Calculated properties

compound & symmetry & theory & directional harmonic mean hole mass ⟨1/mh*⟩⁻¹ [m0] & median photon energy of the optical transitions [eV] \\
\hline
AgAsBaO4 & P-42c & GGA-PBEsol & 2.087 & 8.473 \\